Computed values

am-SiO2 with a surface OH concentration of 4.1 per nm², C atom (in C2H5Ga; bonded to 3 H and C) of the adsorbed product of the step O-H* + O-GaEt2* → (O)2GaEt* + C2H6 (earlier: GaEt3 binds at O-H and loses Et as C2H6), coverage 0.69 per nm² by r2SCAN ΔSCF on r2SCAN+rVV10 geometries (remark: its lab check passed, but had no case like this; one small patch, and a learned potential made the glass; the surface is metastable, as it has a lower form; the product may have lower forms) → C 1s core-electron binding energy (CEBE) from the adsorbate-free substrate's vacuum level on a scale anchored to one measured line 290.51 eV